Simulation summary

| Compound | Case | Functional | Remark | Mean energy of the lowest minority-spin W d level in the conduction band (above the valence band edge) [eV] | Bottom of the lowest minority-spin W d level in the conduction band (above the valence band edge) [eV] | Top of the lowest minority-spin W d level in the conduction band (above the valence band edge) [eV] | Filling of the lowest minority-spin W d level in the conduction band [%] | Share on W of the lowest minority-spin W d level in the conduction band [%] |
|---|---|---|---|---|---|---|---|---|
| W-substituted rutile GeO2 (P42/mnm) ([W] = 2.2×10²¹ cm⁻³, 6.25% of Ge sites) | neutral dopant superlattice, lattice fixed at the undoped r2SCAN value, D2h site, without SOC | r2SCAN | not checked against measurements; another form is close in energy, and other methods may prefer it; dopant states pin the Fermi level, so the carrier count is an estimate | 3.99 | 3.82 | 4.08 | 0.0 | 67 |